We ran WC on a free-standing 2D crystal of ordered AlSe0.5S0.5 and found that its mean in-plane Young's modulus of the sheet is 76.11 N/m.

When a free-standing 2D crystal of germanium monosulfide (GeS) is calculated with PBEsol, the mean in-plane Young's modulus of the sheet is 39.08 N/m.

When a sheet of InS is calculated with PBEsol, the mean in-plane Young's modulus of the sheet is 57.44 N/m.

We ran LDA on a free-standing 2D crystal of Sb2 Se1 Te2 and found that its mean in-plane Young's modulus of the sheet is 63.54 N/m.

When a free-standing 2D crystal of Hf1 S1 Se1 is calculated with PBE, the mean in-plane Young's modulus of the sheet is 73.58 N/m.

We ran PET-OMAD-S (machine-learned potential) on a free-standing 2D crystal of Mo1 Re1 Te4 and found that its mean in-plane Young's modulus of the sheet is 86.48 N/m.

When a sheet of MoS2 is calculated with PBE, the mean in-plane Young's modulus of the sheet is 123.5 N/m.

When a free-standing 2D crystal of Br1 F1 Hf2 N2 is calculated with SevenNet-0 (machine-learned potential), the mean in-plane Young's modulus of the sheet is 84.28 N/m.

When a free-standing 2D crystal of tungsten ditelluride (WTe2) is calculated with PET-MAD-S 1.6+D3(BJ) (machine-learned potential), the mean in-plane Young's modulus of the sheet is 64.37 N/m.

When a sheet of PtTe2 is calculated with PBEsol, the mean in-plane Young's modulus of the sheet is 62.62 N/m.

We ran PBE on a sheet of GeSc2Te4 and found that its mean in-plane Young's modulus of the sheet is 83.29 N/m.

We ran PBE on a free-standing 2D crystal of tungsten dioxide (WO2) and found that its mean in-plane Young's modulus of the sheet is 231.0 N/m.

We ran MACE-MPA-0 (machine-learned potential) on a sheet of ZnH2O2 and found that its mean in-plane Young's modulus of the sheet is 51.57 N/m.

When a free-standing 2D crystal of Br1 P1 Zn2 is calculated with PET-OMAD-S (machine-learned potential), the mean in-plane Young's modulus of the sheet is 53.03 N/m.

When a free-standing 2D crystal of antimony telluride (Sb2Te3) is calculated with PBE, the mean in-plane Young's modulus of the sheet is 55.65 N/m.

We ran GFN1-xTB (tight binding) on a sheet of BN and found that its mean in-plane Young's modulus of the sheet is 261.4 N/m.

We ran LDA on a sheet of CaSnF2I2 and found that its mean in-plane Young's modulus of the sheet is 58.52 N/m.

When a free-standing 2D crystal of Hf1 Pt1 S1 Se1 Te2 is calculated with MACE-MPA-0 (machine-learned potential), the mean in-plane Young's modulus of the sheet is 25.57 N/m.

When a free-standing 2D crystal of magnesium iodide (MgI2) is calculated with PET-MAD-S 1.6 (machine-learned potential), the mean in-plane Young's modulus of the sheet is 29.75 N/m.

When a free-standing 2D crystal of Ga3 N1 P2 is calculated with PBE, the mean in-plane Young's modulus of the sheet is 74.14 N/m.

We ran CHGNet 0.3.0 (machine-learned potential) on a sheet of WS2 and found that its mean in-plane Young's modulus of the sheet is 74.85 N/m.

We ran GFN1-xTB (tight binding) on a free-standing 2D crystal of ordered W0.5Mo0.5Se2 and found that its mean in-plane Young's modulus of the sheet is 90.13 N/m.

When a free-standing 2D crystal of O2 Sn1 Zn1 is calculated with PBE, the mean in-plane Young's modulus of the sheet is 23.86 N/m.

We ran RPBE on a free-standing 2D crystal of molybdenum ditelluride (MoTe2) and found that its mean in-plane Young's modulus of the sheet is 72.26 N/m.

We ran PBE on a sheet of MoSeTe and found that its mean in-plane Young's modulus of the sheet is 96.73 N/m.

We ran PET-MAD-S 1.6 (machine-learned potential) on a free-standing 2D crystal of S1 Se1 W1 and found that its mean in-plane Young's modulus of the sheet is 124.5 N/m.

When a free-standing 2D crystal of tantalum ditelluride (TaTe2) is calculated with PET-OMAD-S (machine-learned potential), the mean in-plane Young's modulus of the sheet is 47.71 N/m.

We ran PBEsol on a sheet of BP and found that its mean in-plane Young's modulus of the sheet is 135.7 N/m.

We ran revPBE on a free-standing 2D crystal of indium(I) chloride (InCl) and found that its mean in-plane Young's modulus of the sheet is 9.65 N/m.

When a sheet of CdSnCl6 is calculated with MACE-MPA-0 (machine-learned potential), the mean in-plane Young's modulus of the sheet is 13.97 N/m.

When a free-standing 2D crystal of Re1 S1 Te1 is calculated with PET-OMat-S (machine-learned potential), the mean in-plane Young's modulus of the sheet is 60.50 N/m.

When a free-standing 2D crystal of tin dioxide (SnO2) is calculated with SevenNet-l3i5 (machine-learned potential), the mean in-plane Young's modulus of the sheet is 103.7 N/m.